When LiMgPdSn-type CrFeCoGe (under biaxial strain of +1.6% in the (001) plane, other dimensions fixed) is calculated with PBEsol, the mean NN distance is 2.467 Å, the minimum first-shell coordination distance d_min of Co is 2.467 Å and the maximum first-shell bond length around cobalt is 2.467 Å.
We ran r2SCAN on VCr2Mn3 (P4/mmm) (+1.12% shear, axes [001] and [110]) and found that its mean NN distance is 2.419 Å, its minimum first-shell coordination distance d_min of Mn is 2.414 Å and its maximum first-shell bond length around manganese is 2.468 Å.
We ran PBEsol on ScNiPd3In (R3m) (at the lattice parameters of GdNiPd3In) and found that its mean NN distance is 2.696 Å and its average Sc-site bond length (16 nearest neighbors) is 3.096 Å.
When Ti2NbMn3 (P4/mmm) (uniaxially strained by -2.25% along [001], zero transverse strain) is calculated with r2SCAN, the mean NN distance is 2.570 Å, the minimum first-shell coordination distance d_min of Nb is 2.584 Å and the maximum first-shell bond length around niobium is 2.584 Å.
When LaPtNiIn2 (P4/nmm) (at the lattice parameters of LaPtPdIn2) is calculated with PBEsol, the mean NN distance is 2.788 Å and the average Ni-site bond length (4 nearest neighbors) is 2.563 Å.
We ran PBEsol on Ag2PtF6 (P-3m1) (at the lattice parameters of K2PtF6) and found that its mean NN distance is 2.082 Å and its average Ag-site bond length (12 nearest neighbors) is 2.873 Å.
When Ti2Cu3 (P4/nmm) (+2.25% shear, axes [100] and [001]) is calculated with r2SCAN, the mean NN distance is 2.549 Å, the minimum first-shell coordination distance d_min of Cu is 2.510 Å and the maximum first-shell bond length around copper is 3.118 Å.
We ran HSE06 on SbGaO2Se (P4mm) (+1.5% biaxial strain in the (001) plane, other dimensions held) and found that its mean NN distance is 2.149 Å, its minimum first-shell coordination distance d_min of Ga is 2.037 Å and its maximum first-shell bond length around gallium is 2.037 Å.
When BaCuSeO6 (P312) (at the lattice parameters of BaCuTeO6) is calculated with r2SCAN, the mean NN distance is 1.934 Å and the average Se-site bond length (6 nearest neighbors) is 1.812 Å.
When NiF2 (Pa-3) (at the lattice parameters of PdF2) is calculated with r2SCAN, the mean NN distance is 2.160 Å and the average Ni-site bond length (6 nearest neighbors) is 2.160 Å.
We ran r2SCAN on ordered Ga1.5Al1.5N2P (P3m1) (uniaxially strained by -4.5% along [11-20], zero transverse strain) and found that its mean NN distance is 1.978 Å, its minimum first-shell coordination distance d_min of Ga is 1.957 Å and its maximum first-shell bond length around gallium is 2.196 Å.
We ran PBEsol on Li3NbO4 (I-42m) (at the lattice parameters of Li3VO4) and found that its mean NN distance is 1.871 Å and its average Nb-site bond length (4 nearest neighbors) is 1.844 Å.
We ran HSE06 on AgZnSeH (R-3m) (at the lattice parameters of NaZnSeH) and found that its mean NN distance is 2.146 Å and its average Ag-site bond length (6 nearest neighbors) is 2.720 Å.
When a sheet of PbFI (-1% uniaxial strain in its plane, at right angles to a shortest lattice vector) is calculated with PBEsol, the mean NN distance is 2.793 Å, the separation of the outermost nuclei along the surface normal is 6.170 Å, the minimum first-shell coordination distance d_min of F is 2.525 Å, the maximum first-shell bond length around fluorine is 2.540 Å and the in-plane transverse strain is 0.245 %.
When K2NiH4 (I4/mmm) (+2.25% shear, axes [001] and [100]) is calculated with HSE06, the mean NN distance is 1.888 Å, the minimum first-shell coordination distance d_min of Ni is 1.534 Å and the maximum first-shell bond length around nickel is 1.534 Å.
We ran PBEsol on GdAlH6 (R-3m) (at the lattice parameters of PrAlH6) and found that its mean NN distance is 1.809 Å and its average Gd-site bond length (12 nearest neighbors) is 2.317 Å.